Calculated properties

r²SCAN predicts that N_O point defect close to the interface of amorphous Al2O3 on amorphous InGaZnO4 (6.6 Å into the a-InGaZnO4 from interface 2) (remark: one site in one model; shallow levels aren't counted; includes a wider rearrangement of the stack; a more oxidized form may be more stable) has a thermodynamically stable charge state with E_F at the valence band maximum of amorphous InGaZnO4 of 5 e and a charge state of lowest formation energy at the conduction band minimum of amorphous InGaZnO4 of -1 e.
TASK predicts that C on O's site with added H near the interface of amorphous SiO2 on amorphous InGaZnO4 (6.7 Å into the amorphous InGaZnO4 from interface 2) (remark: one site in one model; shallow levels aren't counted; the passivant doesn't stay bonded at the defect; a nearby site is lower; a lower state of another sort isn't counted; includes a wider rearrangement of the stack; its depth differs with its charge) has a thermodynamically stable charge state with E_F at the valence band maximum of amorphous InGaZnO4 of 7 e and a charge state of lowest formation energy at the conduction band minimum of amorphous InGaZnO4 of 3 e.